Simulation summary

| Formula | System | Functional | Remark | Shortest W–W bond length [Å] | Longest W–W bond [Å] | Surface–adsorbate W–Mo bond length [Å] | Surface–adsorbate W–Cl bond length [Å] |
|---|---|---|---|---|---|---|---|
| bare (110)-oriented tungsten surface | surface W atom (bonded to 10 W, and to Mo and Cl of the adsorbate; 0.1 Å above the adsorbate-free surface's top heavy atom; one of 4 alike) beside the adsorbed product of the step MoCl4* → MoCl3* + Cl* (earlier: MoCl5 dissociates at its bond to Cl), coverage 0.88 per nm² | r²SCAN+rVV10 | the product may have lower forms | 2.65 | 3.22 | 2.56 | 2.66 |